Calculated properties

a cluster of 3 Ir atoms on the bare ZrN(100) surface (lowest form found, unreacted with the surface) was studied in DFT-PBEsol (remark: the same calculation in r2SCAN+rVV10 missed its lab check), where its energy gain per atom on clustering of isolated adatoms (positive if clustering is favourable) equals 0.62 eV, its reaction energy for cluster(N) → cluster(N−1) + isolated adatom, all adsorbed equals 0.91 eV, its formation energy per atom relative to the bulk metal equals 1.57 eV and its mean adsorption energy per atom relative to free atoms (positive = exothermic) equals 6.80 eV.
Within DFT-PBEsol, Mo_3 on graphene (lowest form found, unreacted with the surface) (remark: the same calculation in r2SCAN+rVV10 missed its lab check) is found to have an energy gain per atom on clustering of isolated adatoms (positive if clustering is favourable) of 2.88 eV, a formation energy per atom relative to the bulk metal of 3.84 eV and a mean adsorption energy per atom relative to free atoms (positive = exothermic) of 3.28 eV.
Within DFT-PBEsol, the Mo_2 cluster on α-Al2O3(0001) hydroxylated with 15.3 bridging OH per nm² (lowest form found, unreacted with the surface) (remark: the same calculation in r2SCAN+rVV10 missed its lab check; rests on an intact structure that is metastable against reacting with the surface) is found to have an energy gain per atom on clustering of isolated adatoms (positive if clustering is favourable) of 2.49 eV and a reaction energy for cluster(N) → cluster(N−1) + isolated adatom, all adsorbed of 4.98 eV.
a 4-atom Ru cluster on TiN(111), with a full layer of O in the places of the next N, and H on one O in three (lowest form found, unreacted with the surface) was studied in DFT-PBEsol (remark: the same calculation in r2SCAN+rVV10 missed its lab check; rests on an intact structure that is metastable against reacting with the surface; a cluster reacted with the surface in this method; the flat form may be barely stable, or a saddle; its magnetic state differs between methods; an idealized termination), where its energy gain per atom on clustering of isolated adatoms (positive if clustering is favourable) equals 1.45 eV, its reaction energy for cluster(N) → cluster(N−1) + isolated adatom, all adsorbed equals 2.82 eV, its formation energy per atom relative to the bulk metal equals 3.54 eV, its mean adsorption energy per atom relative to free atoms (positive = exothermic) equals 4.23 eV and its binding energy relative to separate adsorbed clusters of 2 and 2 atoms (positive if bound) equals 3.87 eV.
a 4-atom Ag cluster on monolayer h-BN (lowest form found, unreacted with the surface) was studied in r2SCAN+rVV10 (remark: this method missed its lab check), where its energy gain per atom on clustering of isolated adatoms (positive if clustering is favourable) equals 1.19 eV, its reaction energy for cluster(N) → cluster(N−1) + isolated adatom, all adsorbed equals 1.97 eV, its formation energy per atom relative to the bulk metal equals 1.69 eV, its mean adsorption energy per atom relative to free atoms (positive = exothermic) equals 1.48 eV and its binding energy relative to separate adsorbed clusters of 2 and 2 atoms (positive if bound) equals 1.20 eV.
Rh_4 cluster adsorbed on Ti(0001) (lowest form found, unreacted with the surface) was studied in RPBE (remark: the same calculation in r2SCAN+rVV10 missed its lab check; the slab's magnetism may be an artefact), where its energy gain per atom on clustering of isolated adatoms (positive if clustering is favourable) equals -0.03 eV, its reaction energy for cluster(N) → cluster(N−1) + isolated adatom, all adsorbed equals 0.00 eV, its formation energy per atom relative to the bulk metal equals -1.14 eV, its mean adsorption energy per atom relative to free atoms (positive = exothermic) equals 6.13 eV and its binding energy relative to separate adsorbed clusters of 2 and 2 atoms (positive if bound) equals -0.04 eV.
Within r2SCAN+rVV10, a 3-atom Mo cluster on Cu(111) (lowest form found, unreacted with the surface) (remark: this method missed its lab check) is found to have an energy gain per atom on clustering of isolated adatoms (positive if clustering is favourable) of 1.28 eV, a reaction energy for cluster(N) → cluster(N−1) + isolated adatom, all adsorbed of 1.80 eV, a formation energy per atom relative to the bulk metal of 2.17 eV and a mean adsorption energy per atom relative to free atoms (positive = exothermic) of 3.81 eV.
Sb_3 on the (101) face of α-cristobalite SiO2, single silanol number 4.9 OH/nm² (lowest form found, unreacted with the surface) was studied in r2SCAN+rVV10 (remark: this method missed its lab check; the flat form isn't level), where its energy gain per atom on clustering of isolated adatoms (positive if clustering is favourable) equals 1.71 eV, its reaction energy for cluster(N) → cluster(N−1) + isolated adatom, all adsorbed equals 2.30 eV and its mean adsorption energy per atom relative to free atoms (positive = exothermic) equals 1.90 eV.
Within r2SCAN+rVV10, a 4-atom Sb cluster on bare tetragonal W2N(001), of the β-Mo2N type (lowest form found, unreacted with the surface) (remark: this method missed its lab check; the slab's magnetism may be an artefact; the surface is metastable, as it has a lower form) is found to have an energy gain per atom on clustering of isolated adatoms (positive if clustering is favourable) of -0.67 eV, a reaction energy for cluster(N) → cluster(N−1) + isolated adatom, all adsorbed of -0.22 eV, a mean adsorption energy per atom relative to free atoms (positive = exothermic) of 4.45 eV and a binding energy relative to separate adsorbed clusters of 2 and 2 atoms (positive if bound) of 1.93 eV.
Within HSE06+D3(BJ)//r2SCAN+rVV10, a supported Pt_2 cluster on a single layer of WS2 (lowest form found, unreacted with the surface) (remark: the same calculation in r2SCAN+rVV10 missed its lab check) is found to have an energy gain per atom on clustering of isolated adatoms (positive if clustering is favourable) of 0.21 eV, a reaction energy for cluster(N) → cluster(N−1) + isolated adatom, all adsorbed of 0.41 eV and a mean adsorption energy per atom relative to free atoms (positive = exothermic) of 2.93 eV.
Within RPBE, a 2-atom Al cluster on bare NiSi(010), in the setting Pnma, whose b is the shortest axis (lowest form found, including any reaction with the surface) (remark: the same calculation in r2SCAN+rVV10 missed its lab check; may include a change of the surface itself; it reacts with the surface, and a lower structure may well be missing; the thin slab distorts; the surface is metastable, as it has a lower form) is found to have an energy gain per atom on clustering of isolated adatoms (positive if clustering is favourable) of -0.07 eV, a formation energy per atom relative to the bulk metal of -0.57 eV and a mean adsorption energy per atom relative to free atoms (positive = exothermic) of 3.73 eV.
a 2-atom Ir cluster on Si(100)-(2×1), with one H on each dimer atom (lowest form found, including any reaction with the surface) was studied in r2SCAN+rVV10 (remark: this method missed its lab check; it reacts with the surface, and a lower structure may well be missing), where its energy gain per atom on clustering of isolated adatoms (positive if clustering is favourable) equals 0.14 eV, its formation energy per atom relative to the bulk metal equals 1.66 eV and its mean adsorption energy per atom relative to free atoms (positive = exothermic) equals 5.92 eV.